Calculations on the reaction [C2H3O2]* + Mo(PhEt)2 → [C2H3O2]Mo(PhEt)* + PhEt (Mo(PhEt)2 = bis(ethylbenzene)molybdenum) at a full inhibitor layer of acetic acid (bound by AcOH + OH* → C2H3O2* + H2O; 3.4 per nm²) on amorphous SiO2 with 4.1 OH per nm² (1.45 nm² cell) with rev-vdW-DF2//r²SCAN+rVV10 (remark: not checked against measurements; from a constrained structure, not a true saddle; one patch of a glass that a learned potential made; the slab has a lower form) yield a ΔE‡ relative to the separated reactants of 1.43 eV and an activation barrier from the adsorbed state of 1.99 eV.
Calculations on the reaction MoO2Cl2 → MoO2Cl2* (between the inhibitors) at a full inhibitor layer of acetylacetone (enol) (bound by Hacac → C5H7O2* + ½ H2; 2.7 per nm²) on W(110) (clean surface) (1.48 nm² cell) with optB88-vdW//r²SCAN+rVV10 (remark: not checked against measurements; the top may be a constrained point on the way into the layer) yield a ΔE‡ relative to the separated reactants of -0.20 eV and an activation barrier from the adsorbed state of 0.49 eV.
With optB88-vdW//r²SCAN+rVV10, we obtain for the reaction RuO4 → RuO3* + O* at a full inhibitor layer of butyl(dimethylamino)dimethylsilane (bound by SiMe2(nBu)(NMe2) → SiC8H20N* + ½ H2; 1.9 per nm²) on Ru(0001) (clean surface) (1.57 nm² cell) (remark: not checked against measurements; an unconfirmed saddle; the inhibitors move aside, over an unknown barrier) a ΔE‡ relative to the separated reactants of -4.20 eV and a ΔE_TS, inhibited minus uninhibited surface, each at its best site of 0.36 eV.
Calculations on the reaction [C4H9S]* + Ru(EtCp)2 → EtCp* + [C4H9S]Ru(EtCp) (Ru(EtCp)2 = bis(ethylcyclopentadienyl)ruthenium) at a full inhibitor layer of butanethiol (bound by BuSH → C4H9S* + ½ H2; 6.1 per nm²) on Cu(111) (clean surface) (1.48 nm² cell) with r²SCAN+rVV10 (remark: not checked against measurements; a surface atom is drawn up, over an unknown barrier; an inhibitor lifts off the surface, over an unknown barrier; includes a rearrangement of the surface; the top may be a constrained point on the way into the layer) yield a ΔE‡ relative to the separated reactants of 4.16 eV.
With optB88-vdW//r²SCAN+rVV10, we obtain for the reaction O-[C5H15N2Si]* + MoO2Cl2 → O-MoO2Cl* + [C5H15N2Si]Cl at a full inhibitor layer of tris(dimethylamino)(methyl)silane (bound by SiMe(NMe2)3 + H* → SiC5H15N2* + C2H7N; 1.8 per nm²), less one molecule per cell, on amorphous Al2O3 with 7.2 OH/nm² (1.11 nm² cell) (remark: not checked against measurements; an unconfirmed saddle; one patch of a glass that a learned potential made; the slab has a lower form) a ΔE‡ relative to the separated reactants of -0.38 eV and an activation barrier from the adsorbed state of 1.09 eV.
Calculations on the reaction N-H* + MoO2Cl2 → N-MoO2Cl* + HCl at a full inhibitor layer of methanesulfonic acid (bound by MeSO3H + NH2* → CH3SO3* + NH3; 3.4 per nm²), less one molecule per cell, on amorphous Si3N4 with surface densities of 4.3 NH2 and 4.3 NH per nm² (1.16 nm² cell) with rev-vdW-DF2//r²SCAN+rVV10 (remark: not checked against measurements; its edge-sharing tetrahedra may be unusually reactive; one patch of a glass that a learned potential made; the slab has a lower form) yield a ΔE‡ relative to the separated reactants of 0.64 eV, an activation barrier from the adsorbed state of 1.53 eV, an E(adsorbed products) − E(separated reactants) of -0.02 eV and an overall reaction energy, separated reactants to separated products of 0.29 eV.
With r²SCAN+rVV10, we obtain for the reaction Ru(EtCp)2 → C14H17Ru* + H* (by C-H scission; Ru(EtCp)2 = bis(ethylcyclopentadienyl)ruthenium) at a full inhibitor layer of acetylacetone (enol) (bound by Hacac → C5H7O2* + ½ H2; 3.3 per nm²) on bare Mo(110) (1.54 nm² cell) (remark: not checked against measurements) a ΔE‡ relative to the separated reactants of 2.00 eV, an activation barrier from the adsorbed state of 2.68 eV, a ΔE_TS, inhibited minus uninhibited surface, each at its best site of 5.10 eV and an E(adsorbed products) − E(separated reactants) of 1.13 eV.
With rev-vdW-DF2//r²SCAN+rVV10, we obtain for the reaction MoCl5 → MoCl4* + Cl* at a full inhibitor layer of acetic acid (bound by AcOH + OH* → C2H3O2* + H2O; 6.7 per nm²), less one molecule per cell, on amorphous HfO2 with 6.7 OH/nm² (1.19 nm² cell) (remark: not checked against measurements; a higher saddle may lie on the way; an unconfirmed saddle; one patch of a glass that a learned potential made) a ΔE‡ relative to the separated reactants of 2.35 eV, an activation barrier from the adsorbed state of 3.55 eV and a ΔE_TS, inhibited minus uninhibited surface, each at its best site of 4.51 eV.